rhombohedral BaMg3C4N8 [R-3m, No. 166] by PET-OMAD-S (machine-learned potential) (remark: doubtful: the cell and its end members may not have kept one structure) → formation energy referenced to the R-3m phases of MgCN2 and BaCN2 91.29 meV atom⁻¹